First-principles data

HSE06 + spin-orbit coupling predicts that n-type conduction in vacancy-ordered double perovskite cesium tellurium iodide has a highest power factor over relaxation time (300 K) of 8.7 ×10¹⁰ W/(m K² s), a highest power factor over relaxation time (600 K) of 22 ×10¹⁰ W/(m K² s) and a highest power factor over relaxation time (900 K) of 34 ×10¹⁰ W/(m K² s). r2SCAN + spin-orbit coupling gives n-type conduction in IrSbS [Pca2₁] a highest power factor over relaxation time (with a coefficient of at least 100 microvolt per K, 300 K) of 3.2 ×10¹⁰ W/(m K² s) and a highest power factor over relaxation time (with a coefficient of at least 100 microvolt per K, 600 K) of 8.7 ×10¹⁰ W/(m K² s). r2SCAN + spin-orbit coupling gives free holes in cesium hexachlorocerate(IV) [P3̄m1] a highest power factor over relaxation time (300 K) of 11 ×10¹⁰ W/(m K² s), a highest power factor over relaxation time (600 K) of 15 ×10¹⁰ W/(m K² s) and a highest power factor over relaxation time (900 K) of 17 ×10¹⁰ W/(m K² s). r2SCAN + spin-orbit coupling gives n-type conduction in PtBe₅ [F4̄3m] (remark: The undoped crystal's own electrons and holes change the coefficient by 10 μV/K or more up to 10¹⁹ per cm³ at 300 K, up to 10²⁰ at 600 K and up to 10²¹ at 900 K, and the second set's often at heavier doping and lower temperature too. Those values, of which some even have their sign reversed, hang on the gap, and on giving electrons and holes the same relaxation time. HSE06 gives these bands a gap of 0.31 eV) a highest power factor over relaxation time (300 K) of 25 ×10¹⁰ W/(m K² s), a highest power factor over relaxation time (600 K) of 69 ×10¹⁰ W/(m K² s) and a highest power factor over relaxation time (900 K) of 93 ×10¹⁰ W/(m K² s). r2SCAN + spin-orbit coupling predicts that n-type conduction in KNaSO₄ [P3̄m1] has a highest power factor over relaxation time (300 K) of 3.1 ×10¹⁰ W/(m K² s), a highest power factor over relaxation time (600 K) of 8.5 ×10¹⁰ W/(m K² s) and a highest power factor over relaxation time (900 K) of 15 ×10¹⁰ W/(m K² s). r2SCAN + spin-orbit coupling predicts that n-type conduction in BiTa₂O₆F [Imma] has a highest power factor over relaxation time (with a coefficient of at least 100 microvolt per K, 300 K) of 3.6 ×10¹⁰ W/(m K² s). r2SCAN + spin-orbit coupling gives n-type conduction in chalcopyrite lithium aluminum telluride a highest power factor over relaxation time (with a coefficient of at least 100 microvolt per K, 300 K) of 9.1 ×10¹⁰ W/(m K² s) and a highest power factor over relaxation time (with a coefficient of at least 100 microvolt per K, 600 K) of 37 ×10¹⁰ W/(m K² s). r2SCAN + spin-orbit coupling predicts that n-type conduction in BeCdSn₂P₄ [I4̄] has a highest power factor over relaxation time (300 K) of 12 ×10¹⁰ W/(m K² s), a highest power factor over relaxation time (600 K) of 43 ×10¹⁰ W/(m K² s) and a highest power factor over relaxation time (900 K) of 78 ×10¹⁰ W/(m K² s). r2SCAN + spin-orbit coupling predicts that free holes in AgCd₂GaSe₄ [I4̄2m] (remark: The undoped crystal's own electrons and holes change the coefficient by 10 μV/K or more up to 10¹⁸ per cm³ at 900 K, and the second set's often at heavier doping and lower temperature too. Those values hang on the gap, and on giving electrons and holes the same relaxation time. r2SCAN usually makes a gap too narrow. HSE06 gives these bands a gap of 1.39 eV) has a highest power factor over relaxation time (with a coefficient of at least 100 microvolt per K, 300 K) of 8.1 ×10¹⁰ W/(m K² s). HSE06 + spin-orbit coupling gives free holes in HgGaSbTe [R3m] a highest power factor over relaxation time (with a coefficient of at least 100 microvolt per K, 300 K) of 2.4 ×10¹⁰ W/(m K² s) and a highest power factor over relaxation time (with a coefficient of at least 100 microvolt per K, 600 K) of 11 ×10¹⁰ W/(m K² s). HSE06 + spin-orbit coupling predicts that free holes in Ag₂MgGeS₄ [Pmn2₁] has a highest power factor over relaxation time (300 K) of 9.5 ×10¹⁰ W/(m K² s), a highest power factor over relaxation time (600 K) of 24 ×10¹⁰ W/(m K² s) and a highest power factor over relaxation time (900 K) of 35 ×10¹⁰ W/(m K² s). HSE06 + spin-orbit coupling gives holes in WO3 [Pnma] a highest power factor over relaxation time (300 K) of 30 ×10¹⁰ W/(m K² s), a highest power factor over relaxation time (600 K) of 61 ×10¹⁰ W/(m K² s) and a highest power factor over relaxation time (900 K) of 80 ×10¹⁰ W/(m K² s).